DFT results

According to HSE06, the (11-20) surface of FeAlF6 in R-3 (ending in F over F, F and FeAl, from the bulk band edges) has an ionization energy of 12.9 eV.
According to r2SCAN, the (100) surface of Mg2TiO4 in P4122 (ending in half a plane of O over Mg3TiO4, 2 O and 2 Ti, from the bulk band edges) has an ionization energy of 7.3 eV.
According to HSE06, the (10-1) surface of SnSbBS4 in P21 (ending in Sn over S, from the bulk band edges) has an ionization energy of 5.7 eV.
According to HSE06, a (111̄)-oriented surface of NdNbO₄ (neodymium niobium oxide) in #15 (top layer O, then Nd, from the bulk band edges) (remark: 4f levels left out) has an ionization energy of 6.3 eV.
At the HSE06 level, the (20-1) surface of Na(CH4ON2)Cl·H2O in C2 (ending in H over O, H and H, from the bulk band edges) shows an ionization energy of 7.9 eV.
According to HSE06, the (110) surface of AgPdRhO4 in Imma (ending in 2 O over PdRh, from the bulk band edges) has an ionization energy of 6.3 eV.
At the HSE06 level, CdI2-type TiCl₂(112̄1) (top layer Cl, then Ti, from the bulk band edges) shows an ionization energy of 5.0 eV.
At the HSE06 level, CsV₃O₆(SeO₃)₂(101̄0) in #173 (top layer 2 O, then O, from the bulk band edges) shows an ionization energy of 8.2 eV.
According to r2SCAN+rVV10, C₄H₁₂CaO₁₀(001) in #2 (top layer O, then H, from the bulk band edges) has an ionization energy of 7.0 eV.
At the HSE06 level, cristobalite-like GeSe₂(101) in #122 (top layer half a layer of Se, then Se and Ge, from the bulk band edges) shows an ionization energy of 6.3 eV.
At the r2SCAN level, the (101) surface of matlockite-type BaClF in P4/nmm (ending in Cl over F, from the bulk band edges) shows an ionization energy of 7.5 eV.
According to HSE06, the (010) surface of MgAlF5 in Immm (ending in F over MgAlF3, from the bulk band edges) has an ionization energy of 11.1 eV.